DFT results

When Te2SeO7 in Pmn21 is calculated with r²SCAN+rVV10, the bulk modulus is 35 GPa.
We ran r2SCAN on Ti6CrRh5 in Cmmm and found that its phonon-limited resistivity at 300 K along the best direction is 36.50 μΩ cm.
We ran r²SCAN+rVV10 on β-indium monoselenide and found that its net moment is 0.00 μB/atom.
We ran r²SCAN, from the elastic constants on double perovskite K2NaGaF6 and found that its longitudinal sound speed of a polycrystal is 5.25 km/s, its shear sound speed of a polycrystal is 3.02 km/s and its Debye temperature from the elastic constants is 414 K.
We ran G0W0 with the Wannier-Mott model (from r²SCAN) on wurtzite gallium nitride in P63mc and found that its energy of the lowest direct exciton by G0W0 and the Bethe-Salpeter equation is 3.44 eV.
We ran r2SCAN on La3SbN2 in Pmmn and found that its volume is 24.6 Å³/atom.
When Cu2HgSiSe3S in Cm is calculated with r2SCAN (remark: without LO-TO splitting), the top optical phonon is 464 cm-1.
We ran r2SCAN on the Mg2NiTa2O8 (100) surface in C2/m and found that its surface energy is 0.92 J/m2.
When CaLaFeTaO6 in Pc is calculated with r²SCAN+U, the shear modulus is 60 GPa and the Young's modulus is 160 GPa.
When HoFeCoGe2 in I-4m2 is calculated with r2SCAN (remark: 4f moments left out), the largest atomic moment is 2.82 μB, the magnetisation is 0.62 T, the size of the spin polarisation at Fermi level is 28 % and the lead of parallel spins over the best other order is 16 meV per magnetic atom.
When rock-salt BaO in Fm-3m is calculated with r²SCAN+rVV10, the density is 6.06 g/cm³, the energy above competing phases is -513 meV/atom and the cohesive energy is 5.37 eV/atom. In the lab, BaO (Fm-3m) shows a density of 5.992 g/cm³ (rock salt, 298 K, X-ray density) and a cohesive energy of 984 kJ/mol (heats of formation).
When the Zr6MnBi2 (21-30) surface in P-62m is calculated with r²SCAN+rVV10, the surface energy is 1.55 J/m2.
When Li4ZnGa in Cmcm is calculated with r2SCAN, the phonon-limited resistivity at 300 K is 21.9 μΩ cm.
When CaFeOSe in Pnma is calculated with HSE06, on the structure from r²SCAN, of the electrons alone, at long wavelengths, the birefringence is 0.136 and the refractive index is 2.215.
We ran r²SCAN+U on Rb6Mn3Cl14 in P3 (remark: the magnetic order is undecided) and found that its largest atomic moment is 4.33 μB, its magnetisation is 0.20 T and its lead of parallel spins over the best other order is 0.0 meV per magnetic atom.
When Co3Be2B in Cmmm is calculated with the RPA on formation and cohesion (on r²SCAN's orbitals), the cohesive energy by the RPA is 4.36 eV per atom.
When Sc5Rh in C2/m (gap: HSE06) is calculated with an index that was given by hand (remark: with an index that was given by hand), the mask's difference in best focus between two pitches is 12.3 nm, the thickness for an optical density of 3 at 193 nm is 68 nm, the contrast of the mask's dense lines is 94.3 %, the film's refractive index n at 193 nm is 1.10 and the film's extinction coefficient k at 193 nm is 1.65.
When Mg2OS in Pmmn is calculated with HSE06, the energy of formation is -2.13 eV/atom.
We ran r2SCAN on ZnIn2GeN4 in I-42m and found that its volume is 13.4 Å³/atom.
We ran HSE06, on the structure from r²SCAN on BaLaGaO4 in P212121 and found that its electronic permittivity in HSE06 is 3.84.
We ran r2SCAN on La2Zn3Al6 in P-62m and found that its mean ε2 of the transitions between bands from 800 to 2500 nm is 24.0, its mean absorption of a small sphere in water from 700 to 1350 nm is 2.82 μm² per μm³ and its mean absorption of a small sphere in water from 400 to 700 nm is 9.4 μm² per μm³.
When wolframite-type scandium tantalate is calculated with r2SCAN, the net moment is 0.00 μB/atom.
When SrY4Mg5 in P4/mmm is calculated with r2SCAN, the density is 3.20 g/cm³, the energy above competing phases is 14 meV/atom, the cohesive energy is 2.78 eV/atom and the states at Fermi level is 0.86 per eV per atom.
When Rb3CuO2 in P21/c is calculated with an optimally tuned hybrid (PBE-based, with a spin-orbit correction), the calculated excess of the least direct gap over the band gap, by the optimally tuned hybrid is 0.00 eV.